When Cr on Hf's site in HfZrO4 in Pc (polar orthorhombic phase, Hf and Zr in alternate (001) planes, charge +1, spin 1/2, about C1 symmetry, nucleus: O with 1 Cr at 1.83 Å, 1 Hf at 2.09 Å and 1 Zr at 2.24 Å, 1.83 Å from the atom with the most spin) is calculated with HSE (remark: may be spin-contaminated), the principal ¹⁷O hyperfine value (smallest in size) is -6.76 MHz, the principal ¹⁷O hyperfine value (middle in size) is 7.35 MHz, the principal ¹⁷O hyperfine value (largest in size) is 12.5 MHz and the core-polarization part of the isotropic ¹⁷O hyperfine coupling is -1.23 MHz.
When the band of the bend of OH bonded to Al (mixed with the Al-O stretch of OH bonded to Al; 3 modes per cell) at the reacting site before the step O-H* + Hf(NMe2)4 → O-Hf(NMe2)3* + HNMe2 on (101̄0) surface of AlN with one OH group bonded to each outermost aluminum and one hydrogen atom to each outermost nitrogen (lateral cell size 0.9 nm²) is calculated with r2SCAN+rVV10, the share of the named motion in the band is 62 %.